| formula | symmetry | theory | elastic constant (C11) [GPa] | elastic constant (C12) [GPa] | elastic constant (C13) [GPa] | elastic constant (C33) [GPa] | elastic constant (C44) [GPa] | elastic constant (C66) [GPa] |
|---|---|---|---|---|---|---|---|---|
| Pt2AgZn | No. 123 | DFT-r2SCAN | 293 | 106 | 156 | 211 | 69.0 | 38.9 |